Simulation summary

compound	space group	theory	result	lab value
In₂Ga₄Si₃O₁₅	P2₁/m, monoclinic	HSEsol	computed direct gap E_g^dir 4.90 eV; computed band gap in the presence of spin-orbit coupling 4.85 eV; theoretical density 4.63 g/cm^3; E_hull (compound itself excluded from the hull) 66 meV atom⁻¹	-
Cs2K2Mg3F10	I4/mmm	DFT (r2SCAN)	computed direct gap E_g^dir 7.59 eV	-
Sr3BSbN2	Pm-3m	hybrid DFT (HSE06)	computed direct gap E_g^dir 1.61 eV; computed band gap in the presence of spin-orbit coupling 1.45 eV	-
Ga₃BAs₄	I-42m, tetragonal	hybrid DFT (HSE06)	computed direct gap E_g^dir 1.64 eV	-
ZnSiN₂ (zinc silicon nitride)	P-42c, tetragonal	hybrid DFT (HSE06)	computed direct gap E_g^dir 4.41 eV; theoretical density 4.94 g/cm^3; E_hull (compound itself excluded from the hull) 69 meV atom⁻¹	-
LaCuO2	P63/mmc	DFT (r2SCAN)	computed direct gap E_g^dir 2.76 eV	-
LiP₃H₂	Cc, monoclinic	hybrid DFT (HSE06)	computed direct gap E_g^dir 2.96 eV	-
Si₅As₃H	P-3m1, trigonal	hybrid DFT (HSE06)	computed direct gap E_g^dir 1.52 eV; computed band gap in the presence of spin-orbit coupling 1.51 eV	-
SnS₂ (stannic sulfide)	R-3m, rhombohedral	r2SCAN+rVV10	computed direct gap E_g^dir 1.57 eV	SnS2 (CdI2 type (C6), P-3m1): smallest direct gap = 2.88 eV (direct transition, optical absorption)
Tl2ZnTe2	P42/mcm	hybrid DFT (HSE06)	computed direct gap E_g^dir 1.41 eV	-
Li₂H₄TeO₆	C2/c, monoclinic	hybrid DFT (HSE06)	computed direct gap E_g^dir 5.14 eV	-
Sc2WO6	P312	r2SCAN+U	computed direct gap E_g^dir 3.43 eV	-
rhombohedral mercury titanate	R3c, rhombohedral	hybrid DFT (HSE06)	computed direct gap E_g^dir 2.82 eV; computed band gap in the presence of spin-orbit coupling 2.76 eV	-
FeGaSiO₅	Pnma, orthorhombic	hybrid DFT (HSE06)	computed direct gap E_g^dir 3.98 eV	-
K₂TeO₃ (potassium tellurate(IV))	P-3, trigonal	hybrid DFT (HSE06)	computed direct gap E_g^dir 4.98 eV; computed band gap in the presence of spin-orbit coupling 4.74 eV	-
K₃AsTe₃	P2₁3, cubic	hybrid DFT (HSE06)	computed direct gap E_g^dir 2.20 eV	-